{"formula": "InScSe2", "sg": "R3m", "case": "P_{Se} (site 2 of 2), sublattice concentration 1/14", "xc": "HSE06", "calculated maximum gap around the Fermi energy [eV]": 0.420, "calculated HOMO-LUMO gap [eV]": 0.000}
{"formula": "AlPd2ScSr", "sg": "I-4m2", "case": "Sn_{Al}, sublattice concentration 1/5", "xc": "r2SCAN", "N(E) within ~0.4 eV of E_F [states/eV per atom]": 0.677}
{"formula": "Mg7O8Zn", "sg": "Pmmm", "case": "neutral V_{Mg} (site 2 of 4), 32-atom host supercell", "xc": "r2SCAN", "average outward relaxation of the first-neighbor shell around the defect [Å]": 0.125, "maximum host-atom displacement Δr_max [Å]": 0.172}
{"formula": "Cr3MnO8", "sg": "Cm", "xc": "r2SCAN", "average distance d_avg from Cr to the 5 nearest atoms [Å]": 1.873}
{"formula": "Co2O7V2", "sg": "C2/m", "xc": "BEEF-vdW", "net magnetization [μB/atom]": 0.55}
{"formula": "(110)-oriented CoRh2Ru surface", "sg": "P4/mmm", "case": "7.5 Å thick layer", "xc": "r2SCAN", "remark": "doubtful", "work function φ [eV]": 4.83}
{"formula": "(001)-oriented Ba5Sb4 surface", "sg": "Cmce", "case": "9.0 Å thick layer", "xc": "PBEsol", "ionization potential (IP) [eV]": 2.70}
{"formula": "AuGa3Sc4", "sg": "Pmm2", "case": "neutral Ga_{Sc} (next to 2 Au and 5 Ga), 32-atom host supercell", "xc": "HSE06", "N(E) within ~0.4 eV of E_F [states/eV per atom]": 0.521}
{"formula": "(010)-oriented AgScSeSrTe2 surface", "sg": "Cmcm", "case": "14.1 Å thick layer", "xc": "HSE06", "CBM depth below vacuum [eV]": 2.11}
{"formula": "BMg2Pt6", "sg": "Fm-3m", "case": "neutral Mg_{Pt}, 36-atom host supercell", "xc": "r2SCAN+D3(BJ)-ATM", "N(E) within ~0.4 eV of E_F [states/eV per atom]": 0.307}
{"formula": "MgFeF4", "sg": "C2/c", "case": "(001) surface, 3.6 Å film", "xc": "r2SCAN+rVV10", "remark": "doubtful: it includes the strain energy of another functional's geometry", "surface energy γ [J/m2]": 0.69}
{"formula": "ZrWAg", "sg": "P4/nmm", "xc": "HSE06", "calculated band gap E_g [eV]": 0.00}
{"formula": "Ag4Br3I", "sg": "I-42m", "case": "neutral Br_{I}, 32 atoms per supercell, pure elements as reference", "xc": "PBEsol", "defect formation enthalpy ΔH_f [eV]": -0.04}
{"formula": "L12 Ni3Si", "xc": "PBEsol", "mean atomic volume [Å³ per atom]": 10.4}
{"formula": "S2Ti", "sg": "I41/amd", "case": "Re_{Ti}, sublattice concentration 1/8", "xc": "WC", "calculated HOMO-LUMO gap [eV]": 0.000}
{"formula": "Z-phase CrNNb", "case": "Sb_{Nb}, sublattice concentration 1/8", "xc": "r2SCAN", "cell parameter a [Å]": 3.032, "unit-cell parameter c [Å]": 7.394, "average of the 5 shortest interatomic distances from the doping site [Å]": 2.372, "ΔV_atom/V_atom [%]": 2.213}
{"formula": "Ca5Ag", "sg": "C2/m", "case": "(010) surface, 7.7 Å film", "xc": "vdW-DF2", "N(E) within ~0.2 eV of E_F [states/eV per atom]": 0.850}
{"formula": "CaCuBi", "sg": "P63mc", "xc": "r2SCAN", "remark": "doubtful: it relaxed to a cell whose proportions differ from the given one's by over 8%", "softest optical mode frequency at q = 0 (negative if unstable) [cm-1]": 20.22}
{"formula": "ZrCoZn4", "sg": "Pmma", "case": "neutral Zn vacancy (next to 2 Co), 24-atom cell, from the pure elements", "xc": "PBEsol", "defect formation enthalpy ΔH_f [eV]": 1.26}
{"formula": "NbTi", "case": "(110) slab, thickness ≈ 10 Å", "xc": "rev-vdW-DF2", "N(E) within ~0.2 eV of E_F [states/eV per atom]": 1.594}
{"formula": "BiCuSnTe3", "sg": "P21/m", "xc": "r2SCAN", "remark": "doubtful: it includes the strain energy of another functional's geometry", "formation energy [eV atom⁻¹]": -0.15}
{"formula": "AgCu8Se6", "sg": "R-3", "case": "neutral Cu_{i}, 30 atoms per supercell, pure elements as reference", "xc": "r2SCAN+SOC", "remark": "doubtful: it includes the strain energy of another functional's geometry", "defect formation enthalpy ΔH_f [eV]": 0.29}
{"formula": "ScNbB3", "sg": "Cmcm", "case": "neutral Nb vacancy, 50-atom cell, from the pure elements", "xc": "r2SCAN", "defect formation enthalpy ΔH_f [eV]": 5.27}
{"formula": "majindeite (Mg2Mo3O8)", "xc": "optB86b-vdW", "remark": "doubtful: this method may have relaxed the cell to another structure than the given one", "calculated maximum gap around the Fermi energy [eV]": 0.854, "calculated HOMO-LUMO gap [eV]": 0.854}
{"formula": "(100)-oriented CdSb2Sr2 surface", "sg": "Cmc21", "case": "9.5 Å thick layer", "xc": "LDA", "calculated band gap E_g [eV]": 0.53}
{"formula": "Br2Cl4Cs2Ir", "sg": "I4/mmm", "case": "Al_{Ir}, sublattice concentration 1/4", "xc": "PBEsol", "N(E) within ~0.4 eV of E_F [states/eV per atom]": 0.687, "spin polarization near E_F [%]": -26.93, "net μ_spin per cell [Bohr magnetons]": 3.968, "maximum atom-resolved spin moment [Bohr magnetons]": 0.666}
{"formula": "Cl6KNaPu", "sg": "Cm", "xc": "TASK", "net magnetization [μB/atom]": 0.44}
{"formula": "BiIn3Te6", "case": "neutral Te-on-In antisite (6-fold site) in a sheet, 40-atom cell, from the pure elements", "xc": "PBEsol", "defect formation enthalpy ΔH_f [eV]": 1.24}
{"formula": "(11-20)-oriented AlH6Pr surface", "sg": "R-3m", "case": "9.4 Å thick layer", "xc": "r2SCAN", "net magnetization [μB/atom]": 0.25}
{"formula": "MnMoNbTa", "sg": "P4mm", "xc": "PBEsol+DMFT", "largest long-lived d-shell local moment in the paramagnetic state [Bohr magnetons]": 0.268, "instantaneous d-shell moment (maximum over sites) [Bohr magnetons]": 1.917}
{"formula": "La3Zn2", "sg": "I4/mmm", "xc": "optB88-vdW", "N(E) within ~0.4 eV of E_F [states/eV per atom]": 0.937}
{"formula": "(100)-oriented Ba2PSbSn surface", "sg": "P21/m", "case": "14.7 Å thick layer", "xc": "PET-OMAD-S (machine-learned potential)", "surface energy γ [J/m2]": 0.24}